Calculations on monoclinic Cs7(CN)Br6 [Cm] with diffusion Monte Carlo on cohesion (with LDA's fixed nodes, against r2SCAN) yield a DMC correction to the cohesive energy of 0.11 eV/atom. With diffusion Monte Carlo on cohesion (with LDA's fixed nodes, against r2SCAN), we obtain for gamma-Sb2O3 a DMC correction to the cohesive energy of 0.01 eV/atom.